DFT results

[HSE] wurtzite GaN in P63mc, Cd on Ga's site next to interstitial F, in its lowest form at each charge (remark: the pair may not be bound; not checked against measurements): (-1/-2) charge transition level above the VBM at -1.5% hydrostatic volume change = 1.254 eV, (-1/-2) charge transition level above the VBM at +1.5% hydrostatic volume change = 1.229 eV, CTL (-1/-2) referenced to the valence band edge, -2% in-plane biaxial strain on (001) = 1.245 eV, CTL (-1/-2) referenced to the valence band edge, +2% in-plane biaxial strain on (001) = 1.122 eV, CTL (-1/-2) from the valence band edge at -1% strain, [100] uniaxial loading, most favourable orientation = 1.210 eV, CTL (-1/-2) from the valence band edge at +1% strain, [100] uniaxial loading, most favourable orientation = 1.210 eV
[r2SCAN+rVV10] a-SiO2 with 4.1 surface OH sites per nm², loss peak (mostly the O-H stretch of OH bonded to Hf; the lower in wavenumber of 2 such) in the infrared difference spectrum (after less before, reacting groups only, field normal to the surface, 20 cm-1 line width) of the step O-H* + O-Hf(OH)3* → (O)2Hf(OH)2* + H2O (earlier: HfCl4 binds at O-H and loses Cl as HCl, then H2O replaces the grafted group's Cl with OH, releasing HCl (three times)), 1.5 nm² cell (remark: not checked against measurements; one small patch, and a learned potential made the glass; the product may have lower forms): infrared (IR) absorption intensity lost per simulation cell, as for one line of the same height = 41 km/mol
[PW6B95-D3(BJ)//ωB97X-D3(BJ)] the gas-phase ligand exchange Ru(CH3)Cp(CO)2 + GeH4 → RuHCp(CO)2 + GeH3CH3 (remark: not checked against measurements; part of the path wasn't followed, so the barrier may be higher; a far lower saddle may exist): relative enthalpy ΔH of the singlet TS in step 1 of 2 at 298 K (separated reactants as zero) = 186.3 kJ/mol
[TASK on r2SCAN geometries] heavily doped CdTe (F-43m) with 1.56% substitution of Cd by Na ([Na] = 2.3×10²⁰ cm⁻³), periodic array of neutral dopants, at the undoped r2SCAN+rVV10 lattice, no spin-orbit coupling (remark: not checked against measurements): depth of the Fermi level below the VBM = 0.077 eV, energy difference between the conduction band edge and the Fermi level (E_c − E_F) = 2.075 eV
[r²SCAN] oxygen vacancy with F added, close to the interface between SiO2 and Si(001) (model 3), 1.8 Å into the amorphous SiO2 from interface 1 (remark: one site in one model; its depth differs with its charge; not checked against measurements): E_bind of F (isolated-atom reference, positive = stable against loss of the atom), same charge 0 with and without the atom = 4.62 eV, binding energy relative to an isolated F atom with the Fermi level at the Si conduction band minimum (positive = bound) = 4.62 eV
[PBE0-D3(BJ)/SMD//B3LYP-D4] H3PO4-aided aqueous reaction of water with the SiO2 model cluster SiF3-OSi(OH)F2 that breaks the Si–O bond, 3 further explicit waters, etchant at 1 mol/L, associative path (remark: this method missed its lab check; a lower path may exist): largest free energy barrier at 25 °C measured from the reactants or any preceding on- or off-pathway minimum = 50.1 kJ/mol, common logarithm of the transition-state theory (TST) rate per bond per second in 1 molar etchant at 25 °C = 4.0
[optB88-vdW//rev-vdW-DF2] reaction CoCp(CO)2(g) + 2 Si2Cl6(g) + 5/2 H2(g) → CoSi(s) + 3 SiCl4(g) + CH3CH2CH3(g) + C2H2(g) + 2 CO(g) (remark: this method missed its lab check, putting depositions too far uphill): ΔE_elec of reaction = 0.37 eV, reaction free energy at 200 °C with each gas at 1 bar = -0.57 eV, reaction free energy at 300 °C with each gas at 1 bar = -0.81 eV, reaction free energy at 400 °C with each gas at 1 bar = -1.03 eV
[PBEsol on HSE06 geometries] hexagonal lanthana, Ge replacing La, charge -2, spin 1/2, about C1 symmetry, nucleus: La with 7 O at 2.33 to 3.15 Å, 3.71 Å from the atom with the most spin (remark: this charge is never the stable one; the isotropic part lacks core polarization): isotropic part of the ¹³⁹La hyperfine tensor = 18.6 MHz, ¹³⁹La dipolar hyperfine term A_dip (A∥ = A_iso + 2A_dip) = 4.10 MHz